According to r2SCAN meta-GGA, a normal Al-O bond in the near-interface region of Al₂O₃ on In₀.₅Ga₀.₅As(110) (1.8 Å into the amorphous Al2O3 from interface 1, the upper (110) face of In0.5Ga0.5As against Al2O3, total charge 0, reaction: Al-O + H2 → Al-H + H-O) (remark: one path at one site in one model; may include a change elsewhere in the stack; not checked against measurements) has an energy of the reaction-path starting point relative to the neutral site and H₂ at infinite separation of 0.31 eV, an energy at the top of the minimum-energy path relative to the unreacted neutral site and isolated H₂ of 1.12 eV and an E_FS − E(site⁰) − E(H₂, gas) of 1.07 eV.
According to r2SCAN+rVV10, an O vacancy near the interface of SiO2 on the polar faces of Al0.25Ga0.75N (1.1 Å into the amorphous SiO2 from interface 2, the N face, (000-1), of Al0.25Ga0.75N against SiO2, total charge 0, reaction: Si-Si + H2 → Si-H + H-Si) (remark: one path at one site in one model; not checked against measurements) has an energy of the reaction-path starting point relative to the neutral site and H₂ at infinite separation of -0.11 eV, an energy at the top of the minimum-energy path relative to the unreacted neutral site and isolated H₂ of 2.31 eV and an E_FS − E(site⁰) − E(H₂, gas) of 0.56 eV.
At the RPBE level, a regular La-O bond near the interface of amorphous La2O3 on amorphous HfO2 (0.9 Å into the amorphous HfO2 from interface 1, total charge 0, reaction: La-O + H2 → La-H + H-O) (remark: one path at one site in one model; the H2 is bound to the site; not checked against measurements) shows an energy of the reaction-path starting point relative to the neutral site and H₂ at infinite separation of 1.63 eV, an energy at the top of the minimum-energy path relative to the unreacted neutral site and isolated H₂ of 2.08 eV and an E_FS − E(site⁰) − E(H₂, gas) of 1.82 eV.
According to HISS, an O vacancy near the interface of HfSiO4 on Si(001) (0.4 Å into the amorphous HfSiO4 from interface 1, the upper (001) face of Si against HfSiO4, total charge 0, reaction: the O vacancy + H2 → 2 H on its cations) (remark: one path at one site in one model; not checked against measurements) has an energy of the reaction-path starting point relative to the neutral site and H₂ at infinite separation of 0.47 eV, an energy at the top of the minimum-energy path relative to the unreacted neutral site and isolated H₂ of 1.42 eV and an E_FS − E(site⁰) − E(H₂, gas) of 0.22 eV.
According to HISS, oxygen vacancy near the a-ZrO₂/a-Al₂O₃ interface (5.2 Å into the amorphous Al2O3 from interface 1, total charge 0, reaction: the O vacancy + H2 → 2 H on its cations) (remark: one path at one site in one model; not checked against measurements) has an energy of the reaction-path starting point relative to the neutral site and H₂ at infinite separation of 0.71 eV, an energy at the top of the minimum-energy path relative to the unreacted neutral site and isolated H₂ of 1.28 eV and an E_FS − E(site⁰) − E(H₂, gas) of -1.09 eV.
At the r2SCAN+rVV10 level, a regular Si–O bond near the interface of orthorhombic-phase Hf₀.₅Zr₀.₅O₂(100) on amorphous SiO₂ (0.1 Å into the amorphous SiO2 from interface 2, total charge 0, reaction: among the atoms of Si-O + H2, a step that breaks Si-O and H-H and forms Zr-O, Si-H and O-H) (remark: one path at one site in one model; not checked against measurements) shows an energy of the reaction-path starting point relative to the neutral site and H₂ at infinite separation of -0.14 eV and an E_FS − E(site⁰) − E(H₂, gas) of 1.73 eV.
At the r2SCAN meta-GGA level, a regular Al-O bond near the interface of Al₂O₃ on As-terminated GaAs(001) (2.7 Å into the amorphous Al2O3 from interface 1, the upper As-terminated (001) face of GaAs against Al2O3, total charge 0, reaction: Al-O + H2 → Al-H + H-O) (remark: one path at one site in one model; the bonds that change differ from those named; not checked against measurements) shows an energy of the reaction-path starting point relative to the neutral site and H₂ at infinite separation of 0.31 eV, an energy at the top of the minimum-energy path relative to the unreacted neutral site and isolated H₂ of 1.38 eV and an E_FS − E(site⁰) − E(H₂, gas) of 0.58 eV.
At the r2SCAN meta-GGA level, an O vacancy in the interfacial region of orthorhombic Hf₀.₅Zr₀.₅O₂(100) on amorphous Al₂O₃ (2.3 Å into the amorphous Al2O3 from interface 1, total charge 0, reaction: the O vacancy + H2 → 2 H on its cations) (remark: one path at one site in one model; not checked against measurements) shows an energy of the reaction-path starting point relative to the neutral site and H₂ at infinite separation of 0.57 eV, an energy at the top of the minimum-energy path relative to the unreacted neutral site and isolated H₂ of 1.39 eV and an E_FS − E(site⁰) − E(H₂, gas) of -0.69 eV.
According to HSE06 hybrid DFT, a normal Ge-O bond in the near-interface region of the HfO₂/Ge(001) stack (0.0 Å into the Ge from interface 1, the upper (001) face of Ge against HfO2, total charge 0, reaction: Ge-O + H2 → Ge-H + H-O) (remark: one path at one site in one model; the bonds that change differ from those named; an end point may not be fully relaxed; the path dips below its start; not checked against measurements) has an energy of the reaction-path starting point relative to the neutral site and H₂ at infinite separation of 0.22 eV.